Computed values

Task: estimate the r²SCAN result for an osmium atom occupying a zirconium lattice site in NZr [Fm-3m, cubic].
Answer: net Bader charge of osmium 0.87 e, local magnetic moment on Os 0 μ_B, relaxation volume -4.2 Å³ and minimum Os-N distance 2.27 Å

Task: estimate the rev-vdW-DF2//r2SCAN+rVV10 result for BCl3 on AlN(10-10) with full NH2 coverage of the top Al atoms and full H coverage of the top N atoms (one per atom) (molecular adsorbate, areal density 1.08 nm⁻²) (remark: not checked against measurements).
Answer: E_ads (negative for stable adsorption) -1.57 eV